At the r2SCAN on a learned potential's geometries level, an additional H atom in a-Cu60Zr40 (mean over cells) (remark: a learned potential made the glass) shows a mean hop length along the easiest endless path of 1.4 Å.